Calculated properties

β-Si₃N₄, interstitial N, spin magnetic moments of 0 and 1 μB in charge states -1 and -2, respectively, metastable in charge state -1; HSE06 (remark: one charge is never the lowest (negative U); such barriers missed their lab check, and real ones can be far lower); classical thermal barrier for electron capture from the 1D configuration-coordinate model, starting charge state -1 0.21 eV; classical hole capture barrier at charge -2 from the configuration coordinate diagram 1.23 eV
α-quartz SiO₂, As substitutional on O, spin state with total moment 1 μB for defect charge 0 and 0 μB for defect charge -1; HSE06 (remark: a lower state was found; such barriers missed their lab check, and real ones can be far lower); classical thermal barrier for electron capture from the 1D configuration-coordinate model, starting charge state 0 0.81 eV; Marcus barrier for electron capture in charge state 0 0.74 eV
monoclinic HfO₂, interstitial O, spin state with total moment 1 μB for defect charge +1 and 0 μB for defect charge 0; HSE06 (remark: one vibration describes it poorly; the host also self-traps holes; from an extrapolated curve; such barriers missed their lab check, and real ones can be far lower); classical hole capture barrier at charge 0 from the configuration coordinate diagram 0.05 eV; nonradiative hole capture barrier in the Marcus approximation, charge state 0 before capture 0.06 eV
diamond cubic Si, interstitial Ge, spin state with total moment 0 μB for defect charge +2 and 1 μB for defect charge +1; HSE06 (remark: one charge is never the lowest (negative U); such barriers missed their lab check, and real ones can be far lower); classical hole capture barrier at charge +1 from the configuration coordinate diagram 0.26 eV